DFT results

formula  space group  case  functional  remark  total magnetic moment per atom [Bohr magnetons per atom]  lab value
rutile FeF₂  P4₂/mnm  +2% biaxial strain in the (001) plane  PBEsol  -  0.00  FeF2 (amorphous): saturation moment per atom = 1.3 μB (film, approximate; saturated at high field, below 21 K, magnetization)
monoclinic Cr₃TiLi₄O₈  C2/m  -  r2SCAN  -  0.12  -
orthorhombic Ni₉Pt₂Fe  Cmmm  +1.5% biaxial strain in the (001) plane  PBE  -  0.80  -
NiO  -  sheet  PBEsol  -  0.53  -
La2CoRuO6  P21/c  -  PBE+U  -  0.10  -
cubic MnTe  Fm-3m  -  rSCAN  not the ground state  2.48  -
trigonal FePbAgF₆  P-31c  -  r2SCAN  -  0.00  -
cubic AlMn₂Nb  Fm-3m  +1% biaxial strain in the (001) plane  PBEsol  -  0.50  -
orthorhombic PdCo₂  Immm  -  PW91  -  1.26  -
tetragonal Ni₃Pt₂Co₃  P-4m2  -  PBE  -  0.99  -
tetragonal VFeLa₂O₆  P4/mmm  -  vdW-DF-cx  -  0.44  -
orthorhombic FeSi₂  Fmmm  on the lattice of FeGe2  PBEsol  -  0.00  -
Bi2RuAlO6  R3  on the lattice of Bi2RuFeO6  PBEsol  -  0.10  -
monoclinic CoFeO₂  P2/m  -  PBEsol  -  0.00  -
hexagonal Ag₅Eu  P6/mmm  -1% biaxial strain in the (0001) plane  PBE  -  1.19  -
rhombohedral VSe₂  R3m  on the lattice of NbSe2  PBE+D3(BJ)  -  0.30  -
trigonal Pt₃NiCo₂  P-3m1  -  TPSS  -  0.97  -
LaFe3B4O12  R32  +1.5% biaxial strain in the (0001) plane, other dimensions held  rSCAN  not the ground state  0.75  -
L12 Ni₃Pt  Pm-3m  -  WC  -  0.60  saturation moment per atom = 0.415 μB (Cu3Au type, 0 K, ordered state)
Cu2CdSnO4  P-3m1  at 5 GPa  HSE06  -  0.07  -
monoclinic Co₃Fe₄Mn  Pm  -  LDA  -  2.06  -
tetragonal VNiLa₂O₆  P4/mmm  -  PBE  doubtful  0.22  -
rhombohedral MoV₂NbS₆  R3  +1% biaxial strain in the (0001) plane  PBE  -  0.09  -
tetragonal PtFeSr₂O₆  P4/mmm  -  LAK  -  0.48  -
cubic FeNdO₃  Pm-3m  at 15 GPa  PBE  not the ground state  0.63  -
rhombohedral TaTiO₄  R-3m  -  r²SCAN+rVV10  -  0.17  -
cubic Co₅Ti₃  Im-3m  -  PW91  -  0.33  -
cubic BiFeCaPbO₆  F-43m  -  r2SCAN  -  0.49  -
cubic InCoMn  F-43m  -  PBEsol  -  1.47  -
VTaO4  Cmc21  -  PBE+U  -  0.33  -
rhombohedral AlCo  R-3m  -1% biaxial strain in the (0001) plane  LDA  -  0.61  -
FePt2Cu  Pmmm  -  PBEsol  -  0.00  -